Computed values

CrB on Ga2AsP(001) / r²SCAN / interface energy 2.25 J/m²
Pd on CdTe(001) / r²SCAN / interface energy -0.03 J/m²
BeTe(110) covered by NiGe / r²SCAN / interface energy 1.39 J/m²
TaSn2 on Ge(001) / r²SCAN / interface energy 0.80 J/m²
GaP(001) covered by Pb / r²SCAN / interface energy 0.81 J/m²
MgY on 6H-SiC(000-1) / r²SCAN / interface energy 0.90 J/m²
Si(001) covered by IrSi, with S segregated at the interface / r²SCAN / interface energy 1.07 J/m²
Si(111) covered by Gd₅Si₃, with Bi segregated at the interface / r²SCAN / interface energy -0.09 J/m²
3C-SiC(001) covered by ZrN / r²SCAN / interface energy 0.86 J/m²
Hf3Si2 on InGaAs2(001) / r²SCAN / interface energy 0.58 J/m²
ZnO(0001) covered by TiNi₃ / r²SCAN / interface energy -0.16 J/m²
CdTe(110) covered by Nb / r²SCAN / interface energy 0.53 J/m²
LaSi on Si(001), with segregated As / r²SCAN / interface energy 0.39 J/m²
Si(110) covered by MoSi₂, with Sc segregated at the interface / r²SCAN / interface energy 1.14 J/m²
SiGe(001) covered by PdCu / r²SCAN / interface energy -0.98 J/m²
Si(001) covered by Ta₅Si₃, with Li segregated at the interface / r²SCAN / interface energy 1.42 J/m²
ZnO(101̄0) covered by WIr / r²SCAN / interface energy 2.11 J/m²
GaN(101̄0) covered by ScPt / r²SCAN / interface energy -0.27 J/m²
Si(001) covered by Mo / r²SCAN / interface energy 0.95 J/m²
AlN(0001) covered by VNi₂ / r²SCAN / interface energy 2.61 J/m²
InGaP₂(001) covered by Ta₂Ni / r²SCAN / interface energy 0.09 J/m²
6H-SiC(0001) covered by Gd₃Si₅ / r²SCAN / interface energy 1.73 J/m²
Si(111) covered by Ca₅Si₃ / r²SCAN / interface energy 0.46 J/m²
GaAs(001) covered by YGe / r²SCAN / interface energy -1.09 J/m²